{"compound": "β-gallia", "space_group": "C2/m", "system": "Ag-for-Ga substitution (Ag_Ga), charge state +1, total spin 1/2, Ga site with CN = 6 (avg. Ga–O 2.00 Å), point group ≈ C1", "method": "r²SCAN on HSE06 geometries", "net spin on all the Ag atoms [electrons]": 0.32, "net spin on all the Ga atoms [electrons]": 0.00, "net spin on all the O atoms [electrons]": 0.69}